Formula & Space group & Case & Functional & Formation energy [eV per atom] \\
\hline
Sc3BBi & Pm-3m & - & DFT-PBE & -0.58 \\
MnNi$_2$Pd & P4/mmm & - & DFT-r2SCAN & -0.21 \\
FeTaSe$_3$ & C2/m & - & r²SCAN+rVV10 & -0.70 \\
Cu2TcI6 & R-3 & - & r²SCAN+rVV10 & -0.18 \\
KIF$_4$ & C2/m & - & PBE0 & -1.95 \\
RbLiS$_2$O$_7$ & P1 & treated as non-magnetic & DFT-r2SCAN & -1.78 \\
Mn$_2$AsP & P$\bar{6}$m2 & - & DFT-r2SCAN & -0.48 \\
BaAgP & I4$_1$md & - & r²SCAN+rVV10 & -0.86 \\
BaSi3P2S4 & C2 & - & r²SCAN+rVV10 & -0.93 \\
K$_2$MgNbF$_6$ & Fm$\bar{3}$m & - & DFT-r2SCAN & -3.08 \\
ScVF$_6$ & Fm$\bar{3}$m & - & DFT-r2SCAN & -3.76 \\
NaInS2 & P2/m & - & r²SCAN+rVV10 & -1.08 \\